- the reaction Ti(NH3)CpCl3* → Ti(NH2)CpCl3* + H* on N/Ti-terminated TiN(100): optB88-vdW//rev-vdW-DF2 (remark: this method puts whole depositions too far uphill) ΔE of reaction with adsorbates at infinite separation -0.51 eV
- α-Al2O3, Sb substituting for Al (SbAl), charge state 0, defect concentration 1×10²⁰ cm⁻³, orientational average: HSE06 (partly with r²SCAN force constants) + T-matrix and Boltzmann transport (remark: the same calculation in r2SCAN missed its lab check; may not be converged in the phonon mesh) phonon thermal conductivity at 200 K 39.7 W/mK, phonon thermal conductivity at 400 K 19.4 W/mK, phonon thermal conductivity at 600 K 13.5 W/mK
- Ti(N(CH3)2)Cp adsorbed on Al-terminated γ-TiAl(110): rev-vdW-DF2 net adsorbate charge (Bader partitioning of the electron density) -0.18 e, ΔΦ (after minus before adsorption) at one adsorbate per 1.37 nm² -0.57 eV, maximum harmonic vibrational wavenumber of the adsorbate 3154 1/cm
- the aqueous cleavage of the Nb-O bond of NbO(OH)2-ONbO(OH)2 (a cluster model of Nb2O5) by OH⁻, 3 further explicit waters, etchant at 1 mol/L, hydrolysis: ωB97M-V/SMD//B3LYP-D4 (remark: this method missed its lab check; includes the metal's uptake of water; the metal may hold too few waters; forms with a further bridge, which can be much lower, were left out) electronic energy of the reactant complex relative to the isolated reactants -175.7 kJ/mol, Eel(TS) − ΣE_el(isolated reactants) for Nb–O cleavage -114.3 kJ/mol, Eel(product complex) − Eel(separated reactants) -115.6 kJ/mol
- monoclinic HfO2, Cu substituting for Hf (CuHf), charge +1, spin 1, about C1 symmetry, nucleus: O with 3 Hf at 2.07 to 2.17 Å and 1 O at 2.30 Å, 4.97 Å from the atom with the most spin: r²SCAN on HSE06 geometries (remark: a lower, rearranged state exists; the ground state is unsure; in a test radical the isotropic part was over 25% off the all-electron value) ¹⁷O hyperfine coupling (Axx + Ayy + Azz)/3 -26.7 MHz, axial component of the ¹⁷O hyperfine tensor, (A∥ − A_iso)/2 -20.2 MHz
- dicobalt hexacarbonyl tert-butylacetylene adsorbed on Ir(111), with a quarter layer of O in fcc hollows (2×2), non-dissociative adsorption, θ = 0.98 nm⁻²: r²SCAN+rVV10 (remark: at best metastable, as a reacted form is lower in r2SCAN+rVV10) length of the shortest adsorbate-to-surface C-Ir bond 2.07 Å, largest Co-C bond length change upon adsorption 0.194 Å, largest C-H bond length change upon adsorption 0.150 Å, maximum adsorption-induced C–C bond length change 0.035 Å
- bilayer of MoSSe (S-Mo-Se from the bottom) on WSe2 sliding from AbA BaB to AbA CbC stacking, site letters run upward, cations lowercase and anions uppercase, layers constrained to equal in-plane lattice constants: rev-vdW-DF2 (remark: not checked against measurements; sensitive to the choice of valence shells) interlayer E_bind for AbA BaB stacking 22.93 meV/Å^2, energy barrier for sliding out of AbA BaB stacking 24.67 meV per unit cell, sliding barrier per area (initial stacking AbA BaB) 2.676 meV/Å^2, sliding energy barrier from AbA CbC stacking 6.43 meV per unit cell, maximum lateral restoring force per unit area for interlayer sliding out of AbA BaB stacking 588 MPa
- indium gallium zinc oxide InGaZnO4 (P2/m), vanadium substituting for Ga, cation-ordered cell, M = 1 μB at charge +1, M = 2 μB at charge 0: HSE06 hybrid DFT (remark: the carrier changes its orbital on the way; from an extrapolated curve; such barriers missed their lab check, and real ones can be far lower) height of the crossing point above the initial-state minimum in the configuration coordinate diagram, hole capture at q = 0 0.30 eV
- methylated amorphous SiO2 (a model of SiOCH), with 2.8 Si-CH3 and 1.4 OH per nm², reaction O-H* + Ta(NtBu)(NMe2)3 → O-Ta(NtBu)(NMe2)2* + HNMe2 (Ta(NtBu)(NMe2)3 = (tert-butylimido)tris(dimethylamido)tantalum) at a full inhibitor layer of (dimethylamino)trimethylsilane (bound by SiMe3(NMe2) + H* → SiC3H9* + C2H7N; 0.7 per nm²), 1.45 nm² cell, gas at 10 Pa: transition-state theory on HSE06-D3(BJ)//r²SCAN+rVV10 (remark: not checked against measurements; one patch of a glass that a learned potential made; the slab may have a lower form; with estimated vibrations) common logarithm of the net per-site reaction rate in s⁻¹ at 150 °C, competition from other reactions ignored 1.1, common logarithm of the net per-site reaction rate in s⁻¹ at 250 °C, competition from other reactions ignored 0.3, common logarithm of the net per-site reaction rate in s⁻¹ at 350 °C, competition from other reactions ignored -0.3
- La- and Ta-codoped o-Hf0.5Zr0.5O2 (Pca2₁), La at 3.12% and Ta at 3.12% of the cation sublattice, no applied stress, one quasirandom Hf15Zr15LaTaO64 supercell, single-domain homogeneous reversal, Pbcm-mediated, O crossing from one side of the cation planes to the other: HSE06 on r²SCAN+rVV10 geometries (remark: not checked against measurements) ferroelectric switching barrier 174.8 meV per formula unit
- rock salt Al0.67Sc0.33N with Lu on 2.08% of the cation sites, stress-free, one quasi-random Al31Sc16LuN48 cell: r²SCAN+rVV10 effective coordination number of nitrogen 5.8, average bond distance of N to its bonded neighbors 2.101 Å
- adsorbed layer of Ti atoms on Al-terminated Al3Ti(110), slab area 1.4 × 10⁻¹⁴ cm² per cell: rev-vdW-DF2 (remark: not checked against measurements) average formation energy per adsorbed species at 0.7 per square nanometre, referred to solid titanium 0.80 eV
- the reaction RhCl3* + H* → RhCl2* + HCl* on Al/Rh-terminated RhAl(110): RPBE//rev-vdW-DF2 (remark: this method puts whole depositions too far uphill) ΔE of reaction with adsorbates at infinite separation 0.20 eV
- gaseous TeCl4, name: tellurium tetrachloride: ωB97M-V//ωB97X-D3(BJ) (remark: not checked against measurements) vertical IE 10.38 eV, adiabatic ionization energy 9.98 eV, VEA 1.79 eV, VDE of the anion 4.57 eV
- Mo(110) whose terrace holds 3.6 F atoms per nm², etch step *MoO + *F → MoOF(g) (the Mo is an adatom, and takes F from the terrace), periodic surface cell, 1.12 nm² in area: rev-vdW-DF2//r²SCAN+rVV10 (remark: not checked against measurements; the open-shell product is less sure) reaction energy with the separated products as the final state 5.14 eV, E_des(product) 5.42 eV, ΔE_des of the volatile product from its most stable adsorbed configuration located 5.73 eV
- bare W(110) surface, bis(acetylacetonato)dioxomolybdenum adsorbed on a full inhibitor layer of aniline (bound by aniline → C6H6N* + ½ H2; 2.0 per nm²), less one molecule per cell,, 1.48 nm² periodic slab, gas held at 10 Pa: transition-state theory on r²SCAN+rVV10 (remark: not checked against measurements; with estimated vibrations) log10(θ) at adsorption-desorption equilibrium for the intact molecule, 250 °C, reactions ignored 0.0
- Si (Fd-3m), He occupying an interstitial site at a (111) extrinsic fault, q = 0, with respect to the lowest-energy site in the bulk: HSE06 on r²SCAN geometries (VASP) (remark: not checked against measurements) site energy at 0.4 Å from the fault center with 4 Si neighbors 0.023 eV, site energy at 3.1 Å from the fault center with 6 Si neighbors -0.318 eV
- gas-phase dissociative ionization e⁻ + ZnEt2(NH3) → ZnEt2 + NH3⁺ + 2 e⁻: ωB97M-V//ωB97X-D3(BJ) (remark: not checked against measurements) thermochemical threshold at 0 K 10.45 eV
- gaseous SiH2(vinyl), name: dihydrido(vinyl)silicon: r²SCAN-D4//ωB97X-D3(BJ) (remark: not checked against measurements) vertical IE 8.00 eV, adiabatic ionization energy 7.34 eV, VEA 0.78 eV, EA_ad 1.20 eV, VDE of the anion 1.67 eV
- the reaction SiCl2F2* → SiClF2* + Cl* on Co/Si-terminated CoSi(100): harmonic transition-state theory on optB88-vdW//rev-vdW-DF2 (remark: the same calculation in rev-vdW-DF2 missed its lab check on barriers; DFT didn't follow the whole path) log10 of the backward rate constant in site⁻¹ s⁻¹ at 300 °C and unit coverages -0.2, log10 of the probability of reaction per surface impingement from the gas at 300 °C -2.6
- bare Cu(111), C atom (bonded to F, and to 3 Cu of the surface) of intact adsorbed CF, coverage 1.14 per nm²: r²SCAN on r²SCAN+rVV10 geometries ground-state Bader charge of C 0.18 e, Bader charge on C in the core-hole state, including the charge of the hole -0.38 e, change in adsorbate Bader electron population from the ground state to the core-hole state (overestimates electron transfer) 1.30
- wurtzite AlN, Al on the N site (AlN), charge 0, spin 1, about C3v symmetry, nucleus: N with 4 Al at 1.87 to 1.92 Å, 3.17 Å from the atom with the most spin, mean of 6 alike: r²SCAN on HSE06 geometries (remark: in a test radical the isotropic part was over 25% off the all-electron value) ¹⁴N Fermi contact hyperfine constant 9.79 MHz, ¹⁴N dipolar HFCC A_dip (A∥ = A_iso + 2A_dip) 1.63 MHz
- SiO2/Al0.25Ga0.75N stack with interfaces on the polar Al0.25Ga0.75N faces, N atom (bonded to 1 Al at 1.88 Å and 3 Ga at 1.91 to 2.03 Å; 0.8 Å into the Al0.25Ga0.75N from the interface at the N face (000-1) of Al0.25Ga0.75N) in a stack: PBEsol ΔSCF on HSE06 geometries (remark: atoms' shifts narrowly missed their lab check; one small model of the interface) core-level shift (CLS) of N 1s from its mean binding energy at interior sites of the Al0.25Ga0.75N -0.01 eV, initial-state N 1s binding-energy shift with respect to the average line position in the Al0.25Ga0.75N interior -0.20 eV, final-state contribution to the N 1s core-level shift relative to the mean line inside the Al0.25Ga0.75N 0.19 eV
- N(CH3)3(ads) → CH3N(CH2)CH3(ads) + H(ads) on the Rh(111) surface: optB88-vdW//rev-vdW-DF2 (remark: not checked against measurements) ΔE of reaction with adsorbates at infinite separation -0.07 eV